Simulation summary

crystal	case	functional	remark	reaction energy relative to isolated adsorbed species, without coadsorbate interactions [eV]
reaction Ni(tmeda)* → Ni* + tmeda* on Al/Ni-terminated NiAl(110)	tmeda: tetramethylethylenediamine	RPBE//rev-vdW-DF2	this method puts whole depositions too far uphill	0.83